compound & system & functional & defect's donor level, below the conduction-band bottom [eV] & defect's acceptor level, above the valence-band top [eV] & defect's deepest level, from the nearer band edge [eV] & formation energy of interstitial H⁺ at the valence-band top, from H2 gas [eV] \\
\hline
high-temperature barium metasilicate & interstitial hydrogen (H$_{\mathrm{i}}$) & r²SCAN, against HSE06's band edges & 2.09 & 4.29 & 2.09 & -2.26 \\